SnAuLa (P6<sub>3</sub>mc), (0001) in-plane biaxial strain of -2% | DFT-PBEsol | V/N: 25 Å^3/atom